Simulation summary

| compound | space group | case | theory | remark | result |
|---|---|---|---|---|---|
| a-HfO2 with OH coverage of 6.7 nm⁻² | - | I atom (bonded to Ti, and to Hf of the surface) of intact adsorbed TiI4, adsorbed at an areal density of 0.84/nm² | HSE06 ΔSCF on r²SCAN+rVV10 geometries | not checked against measurements; one small patch, and a learned potential made the glass | core-level I 3d5/2 binding-energy shift (relative to I bonded to Ti in gaseous titanium tetraiodide) -2.69 eV |
| free-standing (111) slab of monoclinic (P21/c) Hf0.5Zr0.5O2 with 6 cation layers | - | alternating Hf and Zr planes, bare slab, 2 La replacing Hf plus 1 O vacancy per 49 Å² in-plane cell, dopants in the topmost cation layer | one-shot HSE06 on r²SCAN+rVV10 orbitals and geometries | the same calculation in r2SCAN+rVV10 missed its lab check | energy change on moving La from the middle of the film to the given site (negative if favorable) -1.629 eV per La |
| Rh(100) with adsorbed RhCl | - | - | rev-vdW-DF2 | this method missed its lab check | reaction energy of formation from solid rhodium, gaseous HCl and gaseous H2 -0.49 eV |
| shorted MIM structure with TiN(001) plates and a (001)-oriented P4mm PbZr0.5Ti0.5O3 insulator | - | 16 cation planes thick, ending in (Zr,Ti)O2 below and PbO above, ordered alloy, rock-salt TiN strained to fit the film, abrupt single-domain model, polarized toward the top interface | LDA on r²SCAN+rVV10 geometries | not checked against measurements; the electrode is strained by up to 5.5%; sensitive to spin; a band edge may be pinned at the Fermi level | out-of-plane electric field in the film (negative when opposite to the polarization) -0.1 MV/cm |
| copper interstitial close to the amorphous Al2O3/amorphous InGaZnO4 interface | - | z = 1.2 Å into a-InGaZnO4 (z = 0 at interface 1), nearest bonded atoms 4 O at q = +3 and 3 O at q = +1 | hybrid DFT (HSE06) | one site in one model | total spin magnetisation in charge state +1 0.00 μ_B; distance from the Cu atom to its nearest bonded neighbor, O, in the +1 charge state 1.949 Å; IAO-based partial atomic charge on Cu at total charge +1 0.76 e |
| Cu substituting for Ir at the coincidence interface of IrAl(110) with Ta-terminated WC-type TaN(0001) | - | area per solute 1.14 nm², supercell with 9:16 surface cells, rotation angle 5.9°, in-plane strains in TaN of -0.4% and -4.2% | DFT (PBEsol) | the same calculation in r2SCAN missed its lab check; an idealized interface, with no sites tried inside the TaN; the conductor would break within itself first | ΔW_sep per solute atom (Rice-Wang), solute on the TaN fracture surface, negative for embrittlement 0.33 eV |
| Ir adatom on Pt(100) | - | - | transition-state theory on PBEsol with r²SCAN+rVV10's prefactor | the same calculation in r2SCAN+rVV10 missed its lab check on barriers; functionals disagree on its spin; the prefactor is assumed, and may be tenfold off | atomic exchange rate per path, adatom with surface atom, at 25 °C 2.6e+08 s⁻¹; atomic exchange rate per path, adatom with surface atom, at 100 °C 1.6e+09 s⁻¹; atomic exchange rate per path, adatom with surface atom, at 250 °C 1.3e+10 s⁻¹; atomic exchange rate per path, adatom with surface atom, at 400 °C 4.2e+10 s⁻¹ |
| Cd-doped GaAlAs2 (P-4m2, 1.4×10²¹ cm⁻³, 12.5% of Ga sites substituted) | - | long-range-ordered alloy, regularly spaced neutral dopants, constrained to the pristine r2SCAN cell | DFT (r2SCAN) | the same calculation in HSE06 missed its lab check | relative SOC shift of the hole optical mass in the pristine crystal under equivalent rigid-band hole doping 19 % |
| outward hydrogen transport at the (100)-oriented molybdenum surface | - | initial state: most stable site 2.15–4.3 Å deep, final state: most stable subsurface site down to 2.15 Å, moving atom: the most weakly adsorbed of 8 H per cell (10.1 nm⁻²), others remain adsorbed | BEEF-vdW on rescaled rev-vdW-DF2 geometries | not checked against measurements | overall energy barrier without zero-point correction 0.21 eV |
| the reaction Mo(PF3)4* → Mo(PF3)3* + PF3* on Mo/N-terminated β-Mo2N(001) | - | - | harmonic transition-state theory on rev-vdW-DF2 | this method missed its lab check on barriers | log₁₀ of the forward rate constant kf (s⁻¹) at 200 °C 12.6; log₁₀ of the forward rate constant kf (s⁻¹) at 300 °C 12.7; log₁₀ of the forward rate constant kf (s⁻¹) at 400 °C 12.8; 300 °C reverse rate constant per site at unit coverages, log10(k/s⁻¹) 10.9 |
| Ge–Si bond oxidation in GeH2(SiH3)-SiH3 (SiGe cluster model) by aqueous Br2 | - | extra explicit H2O: 3, etchant: 1 mol/L, mechanism: one-step oxidation | ωB97M-V/SMD//B3LYP-D4 | this method missed its lab check | Gibbs energy change ΔG for forming the prereaction complex from the separated reactants at 25 °C 52.5 kJ/mol; Gibbs free energy of the transition state (Ge–Br and Si–Br formation, Ge–Si and Br–Br cleavage) relative to the separated reactants at 25 °C 109.6 kJ/mol; G(product complex) − G(separated reactants) at 25 °C -251.7 kJ/mol |
| In-Ga-O in the amorphous phase (In:Ga at. ratio 1:2) | - | O atom (bonded to 2 In and 1 Ga at 1.91 to 2.23 Å), quenched, defect-free, sample ID 7 | HSE06 on r²SCAN geometries | such values missed their lab check; a learned potential made the glass | ¹⁷O quadrupolar coupling constant C_Q -2.74 MHz |
| Al2Cu | I4/mcm | vacancy-mediated migration of calcium, on the Al sublattice, in a pair with one Al vacancy | optB86b-vdW on r²SCAN geometries | not checked against measurements; an upper bound; activation energies built on it missed their lab check | activation energy for migration within the (110) plane 1.82 eV; upper limit on the migration energy for diffusion in all three dimensions 2.17 eV; energy of the highest solute–vacancy exchange transition state above the lowest-energy solute–vacancy pair 1.40 eV |
| wurtzite CdSe | P63mc | rhodium substitutional on cadmium (Rh_Cd) | r²SCAN+rVV10 with HSE06 band edges | spin-orbit coupling matters here, and is left out; less sure for a partly filled d or f shell | (+1/0) charge transition level above the VBM 0.45 eV; (+1/0) charge transition level below the CBM 1.14 eV |
| gas-phase dissociative electron attachment e⁻ + MgCp(OtBu) → Mg(OtBu) + Cp⁻ | - | - | PBE0-D3(BJ)//ωB97X-D3(BJ) | not checked against measurements | reaction threshold energy from thermochemistry at 0 K 1.67 eV |
| monoclinic (P21/c) ZrO2 with Sc on 3.12% of the cation sites and H on 1.56% of the anion sites | - | stress-free, one quasi-random Zr31ScO63H cell | DFT (PBEsol) | not checked against measurements | mean optical dielectric constant 5.30 |
| exchange reaction Pt(CH3)2F4(g) + Al(CH3)3(g) → Pt(CH3)3F3(g) + Al(CH3)2F(g) | - | - | ωB97X-D3(BJ) | - | singlet TS entropy relative to isolated reactants (T = 298 K, p = 1 bar) -206.3 J/(mol K); ZPE correction to the singlet barrier height measured from the isolated reactants 11.1 kJ/mol |
| the reactant complex of the gas-phase protolysis TaFI4 + HF → TaF2I3 + HI | - | singlet | ωB97X-D3(BJ) | - | r(H–I) for the bond made in the reaction 2.55 Å; Mayer bond order for the hydrogen–iodine bond established in the course of the reaction 0.08 |
| amorphous Ga-Zn oxide (Ga:Zn = 2:1) | - | Zn atom (bonded to 3 O; to 4 O without the defect; 2.70 Å from the defect) at an O vacancy with one H 2.0 Å away (charge -1; as H on metal; the missing O was bonded to 2 Ga and 2 Zn; the metals nearest to the vacant site are Ga at 1.5 Å, Zn at 1.6 Å, Ga at 2.0 Å, Zn at 2.7 Å and Zn at 2.8 Å) | DFT (r2SCAN) | such values missed their lab check; a learned potential made the glass; metals trap two of the electrons | C_Q(⁶⁷Zn) 55.4 MHz; EFG asymmetry parameter η 0.23 |
| chlorinated α-Al2O3(0001), with 5.1 terminal Cl and 5.1 bridging OH per nm² | - | reaction O-H* + HfCl4 → O-HfCl3* + HCl (first ligand exchange), 1.37 nm² cell | r²SCAN+rVV10 | - | slab HOMO energy vs. vacuum before reaction -8.76 eV; E_LUMO − E_vac of the slab before reaction -2.81 eV; vacuum-referenced highest occupied level of the reacted slab once any volatile product has desorbed -7.92 eV; lowest unoccupied eigenvalue of the final-state slab (E_vac = 0, any gas-phase product removed) -3.95 eV |
| SiH3N(CH3)2* → N(CH3)2* + SiH3* on Si-terminated NiSi2(111) with 5.2 CH2CHCH2 nm⁻² preadsorbed | - | 1.15 nm² surface supercell | RPBE//rev-vdW-DF2 | the surface itself rearranges; the layer has a lower arrangement that the search missed; the barrier may be too high, as the path starts above the reactants' lowest state; the search may have missed a lower arrangement of the layer; the path may rise further; only an estimate, as no saddle converged; the reactant is unbound in this method, so this means little | activation barrier relative to the adsorbed reactant 3.56 eV |
| aqueous [Co(H2PO4)2(H2O)4]⁺ ion | - | octahedral, singlet, ligand bound by 2 phosphoryl O, protonated at phosphoryl O ×4; ligand, in any protonation state: phosphate | ωB97M-V/SMD//B3LYP-D4 with 12 explicit outer waters | - | Σq_IAO(outer H2O) 0.68 e |
| AlCTa2 | P63/mmc | vacancy-mediated migration of antimony, on the Al sublattice, in a pair with one Al vacancy | optB86b-vdW on r²SCAN geometries | the same calculation in r2SCAN missed its lab check | Ea for diffusion at constant cv 0.26 eV |
| breaking of the Ti-O bond by HCl(aq) in titanium silicate modeled as the cluster Ti(OH)3-OSi(OH)3 | - | 3 extra explicit H2O, [preassociated etchant] = 1 M, via initial coordination of the entering group to the metal | PBE0-D3(BJ)/SMD//B3LYP-D4 | this method missed its lab check; includes the metal's uptake of water; the metal may hold too few waters; forms with a further bridge, which can be much lower, were left out | Gibbs energy change ΔG for forming the prereaction complex from the separated reactants at 25 °C -23.9 kJ/mol; Gibbs energy ΔG of transition state 2 (transfer of hydrogen) relative to the infinitely separated reactants at 25 °C 14.1 kJ/mol; relative free energy of the bond-intact second intermediate bearing a new non-aqua ligand on the metal (25 °C, sum of isolated reactants set to zero) 8.6 kJ/mol; G(product complex) − G(separated reactants) at 25 °C 3.2 kJ/mol |